Calculated properties

We ran PBEsol on the band of the symmetric N-H stretch of weakly hydrogen-bonded NH2 bonded to Si (5 modes per cell) at the reacting site before the step N-MoF5* + NH3 → N-MoF4(NH2)* + HF (earlier: MoF6 binds at N-H and loses F as HF; one surface proton had also moved) on β-Si3N4(0001) with 6.0 NH2 and 6.0 NH per nm² (1.5 nm² cell) and found that its average length of the stretching bonds is 1.023 Å.
When the band of the symmetric Si-C stretch of CH3 bonded to Si (one mode per cell) at the reacting site after the step SiMe2(NMe2)2 → SiMe2(NMe2)* + NMe2* on clean (-111) facet of m-HfO2 (supercell cross-section 1.3 nm²) is calculated with PBEsol (remark: the product may have lower forms), the average length of the stretching bonds is 1.855 Å.
We ran rev-vdW-DF2 on the band of the Mo-N stretch of N bonded to Mo and three Ti (mixed with the symmetric Ti-N stretch of N bonded to Mo and three Ti; one mode per cell) at the reacting site after the step N-H* + MoO2Cl2 → N-MoO2Cl* + HCl on TiN(111) with a full layer of NH in place of the next N layer (supercell cross-section 0.9 nm²) (remark: an idealized termination; the product may have lower forms) and found that its average length of the stretching bonds is 1.871 Å.
We ran rev-vdW-DF2 on the band of the symmetric Mo-F stretch of F bonded to three Mo (2 modes per cell) at the reacting site before the step WF4* → WF3* + F* (earlier: WF6 dissociates at its bond to F, then the fragment gives F to the face) on bare molybdenum (110) substrate (supercell cross-section 1.1 nm²) and found that its average length of the stretching bonds is 2.187 Å.
When the band of the antisymmetric Co-C stretch of CH bonded to two C and Co (2 modes per cell) at the reacting site after the step CoCp(CO)2 → Co(C5H5)(CO)* + CO* on bare Rh(111) (1.0 nm² cell) is calculated with r2SCAN+rVV10 (remark: the product may have lower forms), the average length of the stretching bonds is 2.069 Å, the interatomic force constant along the bond axis, from the Cartesian Hessian is 5.2 eV/Å² and the share of the assigned vibration in the band is 57 %.
We ran PBEsol on the band of the C-H stretch of CH bonded to two C and Ru (5 modes per cell) at the reacting site after the step RuCp2 → Ru(C5H5)* + C5H5* on bare Al(111) (1.1 nm² cell) (remark: the product may have lower forms) and found that its average length of the stretching bonds is 1.091 Å.
When the band of the symmetric C-H stretch of CH3 bonded to C (one mode per cell) at the reacting site after the step O-H* + ZnEt2 → O-ZnEt* + C2H6 on a-InGaZnO4 with 6.9 surface OH sites per nm² (supercell cross-section 1.2 nm²) is calculated with PBEsol (remark: one small patch, and a learned potential made the glass; the product may have lower forms), the average length of the stretching bonds is 1.106 Å.
We ran rev-vdW-DF2 on the band of the Si-O stretch of O bonded to Hf and Si (one mode per cell) at the reacting site before the step O-Hf(C5H5)(OH)2* + H2O → O-Hf(OH)3* + CpH (earlier: HfCp(NMe2)3 binds at O-H and loses NMe2 as HNMe2, then H2O replaces the grafted group's NMe2 with OH, releasing HNMe2 (twice)) on α-cristobalite SiO2(101) with 4.9 single silanols per nm² (1.6 nm² cell) and found that its average length of the stretching bonds is 1.611 Å.
When the band of the Si-O stretch of O bonded to three Al and Si (mixed with the symmetric Al-O stretch of O bonded to three Al and Si; one mode per cell) at the reacting site after the step SiMe3(NMe2) → SiMe3* + NMe2* on clean α-Al2O3(0001) surface (supercell cross-section 1.4 nm²) is calculated with r2SCAN+rVV10 (remark: other bonds also changed, which the equation doesn't show; the product may have lower forms), the average length of the stretching bonds is 1.769 Å and the interatomic force constant along the bond axis, from the Cartesian Hessian is 9.1 eV/Å².
When the band of the Si-H stretch of SiH bonded to three Si (2 modes per cell) beside the reacting site before the step B2H6(g) → BH3* + BH3(g) (at two neighbouring top atoms (bare Si and bare Si)) on otherwise H-covered Si(111) (1.2 nm² cell) is calculated with rev-vdW-DF2, the average length of the stretching bonds is 1.508 Å.
We ran rev-vdW-DF2 on the band of the S-H stretch of weakly hydrogen-bonded SH2 bonded to Zn (the highest in wavenumber of 3 such; one mode per cell) at the reacting site before the step S-H* + SiMe3(NMe2) → S-SiMe3* + HNMe2 on zinc-blende ZnS(110) with 1 ML of H2S (one per surface Zn), one-third dissociated into SH and H (supercell cross-section 1.2 nm²) and found that its average length of the stretching bonds is 1.377 Å.
We ran r2SCAN+rVV10 on the band of the antisymmetric Ru-N stretch of N bonded to C and three Ru (2 modes per cell) at the reacting site after the step NMe2* → NMe* + CH3* (earlier: NMe2 is adsorbed alone) on bare Ru(0001) (1.0 nm² cell) (remark: the product may have lower forms) and found that its average length of the stretching bonds is 2.011 Å, its interatomic force constant along the bond axis, from the Cartesian Hessian is 9.7 eV/Å² and its share of the assigned vibration in the band is 78 %.